DFT results

At the r²SCAN+rVV10 level, Sr17Ta10S42 (strontium tantalum sulfide) in P1 shows an effective mass of electrons of 13.00 mₑ.
At the r²SCAN+rVV10 level, C3H10CaCl2N2O4 in P-1 shows an energy offset between the first and second valence bands of 0.00 eV.
According to r²SCAN, Mg3Hf2TaN6 (magnesium hafnium tantalum nitride) in C2/m has a D(EF) of 0.15 per eV per atom.
According to r²SCAN, BaLa2In2O7 in P42/mnm has a rate of change of the band gap with pressure of 52.1 meV/GPa, a computed bandgap volume deformation potential αV of -7.05 eV, a computed dE_g^dir/d ln V of -7.05 eV and a bulk modulus (K) of 135 GPa.
According to r²SCAN+rVV10, C12H9BrClN3O3 in Cc has a m*_DOS (electrons) of 11 mₑ, an effective density of states at the conduction band edge at 300 K of 9.4e+20 per cm³, a spacing of the two lowest CBs of 0.00 eV, a hole effective mass mp* of 11 mₑ, a hole DOS effective mass of 8.5 mₑ and an effective valence band density of states (300 K) of 6.3e+20 per cm³.
According to HSE, CaSn(CO3)2 in R-3 has a computed bandgap of 4.81 eV.
According to r²SCAN, intermetallic Ta2NbPd8 in C2/m has a resistivity × MFP, worst axis of 35.9 ×10⁻¹⁶ Ω m².
At the r²SCAN level, intermetallic Ir6CuGa5 in Cmmm shows a density of states at the Fermi level with spin-orbit coupling of 0.21 per eV per atom.
According to r²SCAN+U, CsMnSn3O8 (cesium manganese tin oxide) in P1 has an effective mass of electrons at an angle of 17° to the normal of the (100) plane of 0.34 mₑ, an effective mass mn* for electrons 13° away from [11−1] of 0.37 mₑ and an effective mass mn* for electrons 8° away from [111] of 0.50 mₑ.
At the r²SCAN + SOC level, C9H20N4 in Cmc2_1 shows a valence-band spin splitting Δv of 0.00 meV and a SOC-induced conduction-band spin splitting of 0.00 meV.
At the r²SCAN level, intermetallic SrMgAu4Al2 in R-3m shows a reflectivity (450 nm) of 64 %, a reflectivity (550 nm) of 69 %, a reflectivity (633 nm) of 77 % and a reflectivity (650 nm) of 77 %.
According to r²SCAN+U, Ca2CrSbO6 in P2_1/m has a minimum Sb–O interatomic distance of 1.96 Å, a minimum Cr–O interatomic distance of 1.99 Å and a minimum Ca–O interatomic distance of 2.30 Å.